Simulation summary

formula & space group & case & measured & method & remark & result \\
\hline
V2Pt3S3Se7 & P3m1 & - & - & vdW-DF-C09 & - & N(E) within ~0.4 eV of EF 0.461 states/eV per atom; spin polarization around the Fermi energy 68.09 %; maximum local spin moment 1.426 Bohr magnetons \\
Pt3TiTeSe7 & P3m1 & 1 GPa & - & r2SCAN+rVV10 & - & N(E) within ~0.4 eV of EF 0.326 states/eV per atom \\
Sn4SbAs2 & P1 & - & - & HSE12s & - & N(E) within ~0.4 eV of EF 0.306 states/eV per atom \\
manganese mononitride (MnN) & I4/mmm & (100) in-plane biaxial strain of +2%, no out-of-plane cell relaxation & unstrained MnN (θ, tetragonally distorted rocksalt, I4/mmm): ordered moment = 3.3 μB (for Mn, 298 K, neutron powder diffraction) & LDA & - & N(E) within ~0.4 eV of EF 0.677 states/eV per atom; maximum local spin moment 2.815 Bohr magnetons \\
C18H10F2N2O4 & P-1 & 2 GPa & - & r2SCAN+D3(BJ) & - & N(E) within ~0.4 eV of EF 0.078 states/eV per atom \\
Ta6W5Nb & Immm & under biaxial strain of -0.5% in the (001) plane & - & r²SCAN & - & N(E) within ~0.4 eV of EF 0.837 states/eV per atom; energy relative to the unstrained structure 0.924 meV atom⁻¹; mean in-plane stress σ∥ (positive = tensile) -1.769 GPa \\
AlB5N3Sb3 & Amm2 & on the lattice of AlB5N3As3 & - & r2SCAN+rVV10 & doubtful & N(E) within ~0.4 eV of EF 0.236 states/eV per atom \\
V2MoSi5C8 & R3m & - & - & GGA-PBEsol & - & N(E) within ~0.4 eV of EF 0.376 states/eV per atom \\